amorphous SiO2 with 4.1 OH per nm², reaction O-H* + SiH2Me2 → O-SiHMe2* + H2 (first ligand exchange), 1.45 nm² cell
functional: r2SCAN+rVV10
remark: one patch of a glass that a learned potential made
post-reaction bond distance R(Si-O) of the newly formed bond: 1.68 Å
post-reaction bond distance R(H-O) of the newly formed bond: 0.98 Å